DFT results

triclinic C10H6Se2 [P-1], fixed C10H6S2 cell by HSE06+D3 => ⟨d_NN⟩ 1.237 Å, Se-site bond length averaged over the 2 nearest neighbours 1.871 Å
CdBe3S3Se [Pmm2] by r2SCAN => bulk modulus 83 GPa